DFT results

r2SCAN meta-GGA gives ordered Sc0.5Al0.5N (Cm) an electron effective mass of 1.12 m_0.